Computed values

We ran rev-vdW-DF2 on the band of the O-C stretch of CH3 bonded to O (mixed with the skeletal bend at Si bonded to C and three O; 2 modes per cell) at the reacting site after the step O-H* + Si(nPr)(OMe)3 → O-Si(nPr)(OMe)2* + MeOH on (101)-oriented alpha-cristobalite SiO2 with 4.9 Q3 Si-OH surface sites per nm² (1.6 nm² surface cell) (remark: the product may have lower forms) and found that its mean bond distance of the stretching bonds is 1.440 Å.
When the band of the antisymmetric C-H stretch of CH3 bonded to Si (2 modes per cell) at the reacting site before the step SiH2CH3* → SiH* + CH4(g) (at two bonded surface atoms (Si-SiH2CH3 and Si-H)) on Si(110) with adsorbed H covering the rest of the surface (1.3 nm² surface cell) is calculated with r2SCAN+rVV10, the mean bond distance of the stretching bonds is 1.092 Å and the Cartesian interatomic force constant along the bond is 30.5 eV/Å².